Formula	System	Method	Remark	Substrate deformation energy E_def,sub [eV]	Energy cost of distorting the adsorbate from its free geometry to its adsorbed geometry [eV]	Interaction energy between the distorted adsorbate and distorted surface [eV]	Nonlocal dispersion component of E_ads [eV]	Zero-point vibrational energy difference upon adsorption [eV]	Maximum adsorbate vibrational wavenumber (harmonic approximation) [cm⁻¹]
CF₄ adsorbed at the fluorinated (101̄0) face of wurtzite ZnO, 11.9 F per square nanometre	non-dissociative adsorption, θ = 0.75 nm⁻²	r2SCAN+rVV10	the surface is metastable, as it has a lower form	0.01	0.01	-0.35	-0.19	0.02	1254
ClF₃ on the Si(100)-(2×1):H surface, one H on every dimer atom	non-dissociative adsorption, θ = 0.85 nm⁻²	r2SCAN+rVV10	at best metastable, as a reacted form is lower in r2SCAN+rVV10	0.06	0.14	-0.64	-0.18	0.00	634